Y<sub>2</sub>C<sub>3</sub>N<sub>6</sub> (C2/m), +2.4% equibiaxial strain in (001)
functional: r2SCAN meta-GGA
longest N–neighbour distance in the first coordination sphere: 1.240 Å
strain along the (001) plane normal: -0.807 %

CdZn2S2Se (C222)
functional: Stillinger-Weber (force field)
remark: doubtful: it relaxed to a cell whose proportions differ from the given one's by over 8%
frequency of the lowest Γ-point optical mode (negative values denote imaginary frequencies): 54.23 cm^-1

CdBe<sub>4</sub>S<sub>4</sub>Se (I-4m2)
functional: MS2
remark: doubtful
CBM effective mass: 0.42 mₑ

YInSe2S (Cc)
functional: DFT (PBEsol)
polycrystalline longitudinal elastic wave velocity v<sub>l</sub>: 4.074 km/s
shear sound speed (polycrystalline): 1.832 km/s
Debye temperature from elastic constants: 208.2 K

BaCaSi4 (C2221)
functional: r2SCAN meta-GGA
E<sub>f</sub>: -0.40 eV/atom

ZrV<sub>3</sub>CN<sub>3</sub> (Amm2)
functional: r2SCAN meta-GGA
cell volume per atom: 9.7 Å^3/atom

Rh5Sn (R32)
functional: vdW-DF3-opt2
N(E) within ~0.2 eV of E<sub>F</sub>: 1.644 states/eV per atom

Cs<sub>2</sub>ScBiTe<sub>4</sub> (P2/m)
functional: DFT-LDA
remark: doubtful
hole eff. mass (directional harmonic avg.): 0.396 mₑ

Sr<sub>3</sub>BAsO<sub>3</sub> (P6<sub>3</sub>/mmc)
functional: r2SCAN meta-GGA
cell volume per atom: 19.6 Å^3/atom

MnPt<sub>2</sub> (Immm)
functional: SCAN
remark: not the ground state
N(E) within ~0.2 eV of E<sub>F</sub>: 0.962 states/eV per atom
average Fermi velocity: 3.738 10⁵ m/s
spin polarization ratio near the Fermi energy: 31.55 %
largest on-site spin moment: 3.956 μB

CaFe<sub>2</sub>Si<sub>2</sub> (I4/mmm), +2% strain along [100], no Poisson relaxation
functional: HSE06 hybrid DFT
remark: doubtful; without LO-TO splitting
highest Γ-point phonon frequency: 362 cm^-1

ScInAuAl (Pmmm), on the lattice of ScInGaAl
functional: WC
remark: doubtful
average Fermi velocity: 6.611 10⁵ m/s

Sn<sub>3</sub>Pb<sub>2</sub>S<sub>2</sub>Se<sub>3</sub> (Imm2)
functional: PET-OMat-S (machine-learned potential)
remark: doubtful: the cell and its end members may not have kept one structure
E<sub>mix</sub> (ref. Pb<sub>5</sub>S<sub>2</sub>Se<sub>3</sub> and Sn<sub>5</sub>S<sub>2</sub>Se<sub>3</sub>, both Immm): 2.861 meV atom⁻¹

Ti4V2C3 (P31m)
functional: r2SCAN meta-GGA
mass per unit volume: 4.957 g/cc
mean NN distance: 2.055 Å
a-axis length: 5.178 Å
cell parameter along the c axis: 4.751 Å
mean Ti-site bond distance (CN = 3): 2.115 Å

CdIn<sub>2</sub>Se<sub>4</sub> (cadmium indium selenide) (I4/m)
functional: DFT (PBEsol)
cell volume per atom: 28.2 Å^3/atom

YCu<sub>2</sub>GeSi (I4mm)
functional: AM05
remark: without LO-TO splitting
highest Γ-point phonon frequency: 403 cm^-1

InFeNAs (R3m)
functional: DFT-LDA
remark: doubtful
E<sub>f</sub>: 0.09 eV/atom

BiTeF (P3m1), under uniaxial strain of +0.8% in the [11-20] direction
functional: HLE16
calculated electronic band gap: 1.65 eV

TiCr2 (Fd-3m), +3% biaxial strain in the (001) plane
functional: optB86b-vdW
N(E) within ~0.2 eV of E<sub>F</sub>: 0.604 states/eV per atom
E(ε) − E(0): 18.31 meV atom⁻¹
⟨σ<sub>∥</sub>⟩ (tension positive): 7.136 GPa

Zn2AlBiO6 (R3)
functional: DSH
calculated electronic band gap: 3.39 eV

Sr<sub>4</sub>MnCuO<sub>6</sub> (C2/m)
functional: OFR2
remark: doubtful: it includes the strain energy of another functional's geometry
E<sub>mix</sub> (ref. Sr<sub>2</sub>CuO<sub>3</sub> and Sr<sub>2</sub>MnO<sub>3</sub>, both Immm): -3.029 meV atom⁻¹

MgZnHg<sub>4</sub>S<sub>5</sub>Se (Cm)
functional: MVS
CBM effective mass: 0.16 mₑ

ordered Mg<sub>0.625</sub>Hg<sub>0.375</sub>S (P3m1)
functional: WC
CBM effective mass: 0.16 mₑ

Ti<sub>2</sub>TaIr (P4<sub>2</sub>/mmc)
functional: r2SCAN meta-GGA
bulk resistivity at room temperature: 77.4 micro-ohm cm